compound	case	functional	remark	E_bind (>0 if bound) with respect to 2 separate H_i at 5.0 Å inside a-SiO2, EF at the a-InGaZnO4 mid-gap [eV]
V_O + 2 H near the amorphous SiO2/amorphous InGaZnO4 interface, model 2	within non-crystalline InGaZnO4, 0.5 Å from interface no. 2	HSE06 hybrid DFT	one site in one model; the defect moves or rebonds away from this site; a lower structure may be missing; the passivant doesn't stay bonded at the defect; binding against interstitial H probably comes from the glass's unlike sites, not an attraction; a nearby site is lower; a lower state of another sort isn't counted; includes a wider rearrangement of the stack; an unsure charge correction; not checked against measurements	0.66